Calculated properties

Compound & Space group & System & Theory & Remark & Result \\
\hline
PdFeS2 & P-6m2 & uniaxial strain ∥ [0001]: -3% & hybrid DFT (HSE06) & - & density of states within about 0.2 eV of the Fermi energy 0.305 states/eV per atom; spin polarisation of the electronic states near the Fermi level 37.60 %; largest atomic spin magnetic moment 2.653 μB \\
RuTa2 & C2/m & uniaxial strain ∥ [100]: +2.4% & TM & - & density of states within about 0.2 eV of the Fermi energy 0.659 states/eV per atom \\
GaPt3Y4 & Pmm2 & (001)-plane biaxial strain: +2%, cell clamped out of plane & HISS+SOC & - & density of states within about 0.2 eV of the Fermi energy 0.541 states/eV per atom; E_strain 11.37 meV atom⁻¹; mean in-plane stress (negative in compression) 3.757 GPa \\
CdFe5 & Cmmm & - & DFT-PBEsol & - & density of states within about 0.2 eV of the Fermi energy 0.773 states/eV per atom; spin polarisation of the electronic states near the Fermi level -18.45 %; largest atomic spin magnetic moment 2.498 μB \\
AgMn2Ta3 & P4/mmm & - & SG4 & - & density of states within about 0.2 eV of the Fermi energy 0.689 states/eV per atom \\
HfPdSb & P-62m & - & hybrid DFT (HSE06) & - & density of states within about 0.2 eV of the Fermi energy 0.642 states/eV per atom \\
CaAgGa3 & I4mm & - & DFT (r2SCAN) & - & density of states within about 0.2 eV of the Fermi energy 0.322 states/eV per atom \\
MnRuSi2 & P21 & on the lattice of MnFeSi2 & DFT (r2SCAN) & - & density of states within about 0.2 eV of the Fermi energy 0.434 states/eV per atom; spin polarisation of the electronic states near the Fermi level -61.46 %; largest atomic spin magnetic moment 1.098 μB \\
MoRu9 & P-6m2 & - & N12 & - & density of states within about 0.2 eV of the Fermi energy 0.878 states/eV per atom \\
Re2Y2CSi2 & C2/m & P = 12 GPa & LAK & - & density of states within about 0.2 eV of the Fermi energy 0.482 states/eV per atom \\
MoV2Si2 & P4/mbm & - & TPSS & - & density of states within about 0.2 eV of the Fermi energy 0.827 states/eV per atom \\
Sn2PdBa & Cmcm & - & rev-vdW-DF2 & - & density of states within about 0.2 eV of the Fermi energy 0.555 states/eV per atom \\
Ni5Zn & Cmmm & uniaxial strain ∥ [100]: +1.5% & hybrid DFT (HSE06) & - & density of states within about 0.2 eV of the Fermi energy 0.340 states/eV per atom; spin polarisation of the electronic states near the Fermi level -41.67 %; largest atomic spin magnetic moment 0.784 μB \\
Sc2PAs & P6_3/mmc & - & DFT (LDA) & - & density of states within about 0.2 eV of the Fermi energy 0.174 states/eV per atom \\
Sn2Rh & I4/mcm & (110) in-plane biaxial strain of +2% & MGGAC & - & density of states within about 0.2 eV of the Fermi energy 0.396 states/eV per atom \\
Ga2CoFe4 & R-3m & - & r²SCAN-L & - & density of states within about 0.2 eV of the Fermi energy 0.668 states/eV per atom; spin polarisation of the electronic states near the Fermi level -25.14 %; largest atomic spin magnetic moment 2.311 μB \\
Ti2TaSe6 & C2/m & (001) in-plane biaxial strain of -1.2% & HSE06+D3(BJ) & - & density of states within about 0.2 eV of the Fermi energy 0.284 states/eV per atom; E_strain 1.797 meV atom⁻¹; mean in-plane stress (negative in compression) -1.157 GPa \\
CrB-type GaLa & Cmcm & - & DFT (r2SCAN) & - & density of states within about 0.2 eV of the Fermi energy 0.762 states/eV per atom; average Fermi velocity 2.309 10⁵ m/s \\
Bi5As4Te & Immm & - & LAK & - & density of states within about 0.2 eV of the Fermi energy 0.362 states/eV per atom \\
Pd4Sr2As3 & I-4m2 & (001) in-plane biaxial strain of +1% & DFT (r2SCAN) & - & density of states within about 0.2 eV of the Fermi energy 0.369 states/eV per atom; E_strain 1.494 meV atom⁻¹; mean in-plane stress (negative in compression) 1.361 GPa \\
AlCuNi & Imma & P = 4.5 GPa & HSEsol & doubtful: the k-mesh, or the interpolation on it, may be too coarse & density of states within about 0.2 eV of the Fermi energy 0.370 states/eV per atom \\
HfPdGa & P-62m & - & AM05 & doubtful & density of states within about 0.2 eV of the Fermi energy 0.388 states/eV per atom \\
TlBaO3 & Pm-3m & - & DFT (LDA) & - & density of states within about 0.2 eV of the Fermi energy 0.298 states/eV per atom; G_Hill 57.02 GPa; Young's modulus E in the Hill approximation 148.2 GPa; stiffness matrix element C11 229.5 GPa; stiffness matrix element C12 70.15 GPa; stiffness matrix element C44 45.46 GPa \\
La3Zn2Ga4 & C2/m & - & vdW-DF3-opt1 & - & density of states within about 0.2 eV of the Fermi energy 0.639 states/eV per atom \\
Ir6VTi & P-6m2 & P = 5 GPa & r²SCAN+D3(BJ) & - & density of states within about 0.2 eV of the Fermi energy 0.508 states/eV per atom \\
Sn2SiGe5C2 & Cm & +2% biaxial strain in the (001) plane, other dimensions held & DFT (r2SCAN) & - & density of states within about 0.2 eV of the Fermi energy 0.068 states/eV per atom; E_strain 9.096 meV atom⁻¹; mean in-plane stress (negative in compression) 3.691 GPa \\
Co4Fe3Si2 & P-3m1 & - & hybrid DFT (HSE06) & - & density of states within about 0.2 eV of the Fermi energy 0.170 states/eV per atom; spin polarisation of the electronic states near the Fermi level 18.04 %; largest atomic spin magnetic moment 3.313 μB \\
Al3CuCo2 & P4/mmm & (100) in-plane biaxial strain of -0.75% & hybrid DFT (HSE06) & - & density of states within about 0.2 eV of the Fermi energy 0.258 states/eV per atom; E_strain 1.174 meV atom⁻¹; mean in-plane stress (negative in compression) -2.127 GPa \\
FeScC2 & P4/nmm & - & mBEEF & - & density of states within about 0.2 eV of the Fermi energy 0.382 states/eV per atom; spin polarisation of the electronic states near the Fermi level -26.17 %; largest atomic spin magnetic moment 1.831 μB \\
Cu4Sn2BiSb & F222 & - & DFT-PBEsol & - & density of states within about 0.2 eV of the Fermi energy 0.429 states/eV per atom \\
VSe (vanadium monoselenide) & P6_3/mmc & (10-10) in-plane biaxial strain of -1.2% & DFT (LDA) & not the ground state & density of states within about 0.2 eV of the Fermi energy 1.066 states/eV per atom; average Fermi velocity 2.271 10⁵ m/s; spin polarisation of the electronic states near the Fermi level 62.41 %; largest atomic spin magnetic moment 2.680 μB \\
FeCN2 (iron carbodiimide) & P6_3/mmc & - & r²SCAN+rVV10 & not the ground state & density of states within about 0.2 eV of the Fermi energy 0.370 states/eV per atom; spin polarisation of the electronic states near the Fermi level -100 %; largest atomic spin magnetic moment 3.619 μB \\